Within PBE0-D3(BJ)//ωB97X-D3(BJ), the gas-phase reaction BCl(NH2)2 + NH3 → B(NH2)3 + HCl (remark: the same calculation in ωB97M-V missed its lab check on activation energies) is found to have an enthalpy of the singlet transition state relative to the separated reactants at 298 K of 35.1 kJ mol⁻¹.